According to hybrid DFT (HSE06), Ti_ad on free-standing ML 2H-WSe$_2$ at 4% tensile biaxial strain (remark: the same atoms are lower as another defect; such sites, shapes and spins missed their lab check) has a height of the Ti atom above the sheet's outer atomic plane (charge +1) of 1.53 Å, a Bader charge of the Ti atom (charge +1) of 1.13 e, a net spin moment (charge -1) of 1 μB, a distance from the Ti atom to its nearest neighbour, Se (charge -1) of 2.39 Å, a height of the Ti atom above the sheet's outer atomic plane (charge -1) of 0.51 Å and a Bader charge of the Ti atom (charge -1) of 1.29 e.